DFT results

Task: estimate the PBEsol ΔSCF on r2SCAN+rVV10 geometries result for a surface Hf atom (bonded to 5 O and N, and to O of the adsorbate; 1.3 Å below the adsorbate-free surface's top heavy atom) beside intact adsorbed H2O2 on aminated m-HfO₂(001) surface with bridging NH₂ and bridging OH coverages of 3.8 and 3.8 nm⁻², respectively (coverage 0.95 per nm²) (remark: its lab check passed, but had no case like this; the surface is metastable, as it has a lower form; its calibration, in a metal, may not carry over; less sure for a transition metal in a compound).
Answer: BE(Hf 4f7/2) relative to E_vac of the surface prior to adsorption (single-line experimental calibration) 20.25 eV